First-principles data

zincblende AlAs, (110) facet, 10.1 Å film / vdW-DF-C09 (remark: doubtful: it includes the strain energy of another functional's geometry) / surface energy 0.99 J/m2
RuNiAl2 (P4/mmm, no. 123), (110) facet, 6.3 Å film / SevenNet-0 (machine-learned potential) / surface energy 1.71 J/m2
TiNiSi4 (R-3m, no. 166), (11-20) facet, 5.5 Å film / RPBE (remark: doubtful: it includes the strain energy of another functional's geometry) / surface energy 1.40 J/m2
Ta2NbC3 (I4/mmm), (001) surface, 6.7 Å film / PBEsol (remark: doubtful: it includes the strain energy of another functional's geometry) / surface energy 1.88 J/m2
Cu2As (P4/nmm, no. 129), (001) facet, 17.8 Å film / PBE (remark: doubtful) / surface energy 0.61 J/m2
Zn2SSe (R3m), (11-20) surface, 7.8 Å film / PW91 (remark: doubtful: it includes the strain energy of another functional's geometry) / surface energy 0.34 J/m2
face-centered cubic Pd, (001) facet, 9.8 Å film / PBE (remark: doubtful: it includes the strain energy of another functional's geometry) / surface energy 1.55 J/m2 [experiment: Pd (fcc, Fm-3m): mean surface energy 2.1 J/m²]
PdNi (R-3m, no. 166), (10-10) facet, 6.1 Å film / LDA (remark: doubtful: it includes the strain energy of another functional's geometry) / surface energy 2.42 J/m2
ScZrGa2Ge2 (Amm2), (010) surface, 7.7 Å film / PET-OMAD-S (machine-learned potential) / surface energy 1.34 J/m2
MgO (Fm-3m, no. 225), (001) facet, 17.0 Å film / PET-OMAD-S (machine-learned potential) / surface energy 0.96 J/m2 [experiment: surface energy 1.2 J/m² (rock-salt, (001) face)]
AgCuSn (I4/mmm), (001) surface, 12.8 Å film / PET-MAD-S 1.6 (machine-learned potential) / surface energy 0.55 J/m2
TiTaC2 (R-3m, no. 166), (11-20) facet, 7.8 Å film / PBE / surface energy 3.48 J/m2
MnFeNi2 (I-4m2, no. 119), (100) facet, 5.3 Å film / PBE / surface energy 2.09 J/m2
Cd2SSe (P3m1, no. 156), (11-20) facet, 6.3 Å film / PBE (remark: doubtful: it includes the strain energy of another functional's geometry) / surface energy 0.28 J/m2
Cd (I4/mmm, no. 139), (001) facet, 4.3 Å film / LDA (remark: doubtful: it includes the strain energy of another functional's geometry) / surface energy 0.99 J/m2 [experiment: Cd (phase not stated): mean surface energy 0.675 J/m² (563 to 573 K)]
SnGeS2 (Cm, no. 8), (010) facet, 3.9 Å film / LDA / surface energy 0.29 J/m2